Formula  Symmetry  System  Method  Remark  Result
C14H10N6S4Zn  P2_12_12  N vacancy, 4c position, (x, y, z) = (0.11, 0.05, 0.4), μ_i fixed by equilibrium with the crystal's decomposition products  r2SCAN+rVV10 with HSE06 band edges  further charges may be stable  formation energy at the VBM for charge state +1 1.13 eV; formation energy at the VBM for charge state 0 2.23 eV
Ag6W3O8(TeO3)4  C2/c  Te on W's site, site 8f at 0.16 0.31 0.34  r2SCAN with HSE06 band edges  -  (0/2-) level relative to the valence band maximum 2.17 eV; (0/2-) level's depth below the conduction band minimum 1.72 eV
CaF2  Fm-3m  O migration by the interstitial mechanism, fluorite-type, charge 0  r²SCAN  -  migration barrier for 3D diffusion 0.35 eV
Al1 Ga1 O4 Zn1  Imma  -  r²SCAN  -  energy above hull (E_hull) 8 meV atom⁻¹; cohesive energy (E_coh) 5.20 eV atom⁻¹; density 5.44 g cm⁻³